DFT results

CS2 in Cmce, at 1 GPa; HSE06+D3; calculated band-gap energy: 3.86 eV
orthorhombic Hf4Mn in Ibam, no. 72; LDA; calculated band-gap energy: 0.00 eV
Hg3CdS2Se2 in Cmm2, on the lattice of Hg3PbS2Se2; HLE17; calculated band-gap energy: 0.66 eV
tetragonal Nb8Mn in I4/mmm, no. 139; r2SCAN; calculated band-gap energy: 0.00 eV
MgLaAgSi2 in I-4m2; r2SCAN; calculated band-gap energy: 0.00 eV
monoclinic CrMn2I6 in C2/m, no. 12; HSE06; calculated band-gap energy: 1.65 eV
D024 TiPt3 in P63/mmc, no. 194; optPBE-vdW; calculated band-gap energy: 0.00 eV
trigonal BaHfSb2O8 in P-3m1, no. 164; AM05; calculated band-gap energy: 2.59 eV
monoclinic ordered Sc2Te0.75Se2.25 in C2, no. 5, +4.5% biaxial strain in the (010) plane; LC-ωPBE; calculated band-gap energy: 5.80 eV
monoclinic ordered K2Na0.5Li0.5BP2 in Cm, no. 8, at 1 GPa; r2SCAN; calculated band-gap energy: 2.13 eV
cubic In4SnTe4 in Pa-3, no. 205; HSE06; calculated band-gap energy: 1.31 eV
monoclinic Bi2InO4F in C2/m, no. 12, -1.6% biaxial strain in the (001) plane; r2SCAN; calculated band-gap energy: 2.75 eV
cubic V7Co in Im-3m, no. 229; r²SCAN+rVV10; calculated band-gap energy: 0.00 eV
rhombohedral VO in R-3m, no. 166, started as R-3m; PBEsol; calculated band-gap energy: 0.00 eV
trigonal Mg3SSe2 in P3m1, no. 156; HSE06; calculated band-gap energy: 3.66 eV
orthorhombic In2O3 in Cmc21, no. 36; HSEsol; calculated band-gap energy: 2.63 eV [expt.: In2O3 (cubic bixbyite, Ia-3): band gap 2.9 eV (indirect)]
orthorhombic Mg2CoO3 in Immm, no. 71; HSE06 (remark: not the ground state; doubtful: a reported test of magnetic order or of stability may not show what is said of it); calculated band-gap energy: 4.07 eV
monoclinic K2AsGeH in P21/m, no. 11, on the lattice of Rb2AsGeH; mBEEF; calculated band-gap energy: 0.83 eV
tetragonal PdAgSb4 in P4/mmm, no. 123; r²SCAN+rVV10; calculated band-gap energy: 0.00 eV
hexagonal LaF3 in P63/mmc, no. 194; TASK; calculated band-gap energy: 7.63 eV [expt.: LaF3 (P-3c1): band gap 9.7 eV]
trigonal Mo3TaSe8 in P-3m1, no. 164; HSE06; calculated band-gap energy: 0.00 eV
MgCd2Zn4Te7 in R3m, +1.5% biaxial strain in the (0001) plane, other dimensions held; HSE06; calculated band-gap energy: 1.70 eV
CsCl-type RhIn in Pm-3m, no. 221, +1% biaxial strain in the (110) plane; OFR2; calculated band-gap energy: 0.00 eV
monoclinic Mg3SnGe5P6 in Cm, no. 8; r2SCAN; calculated band-gap energy: 0.00 eV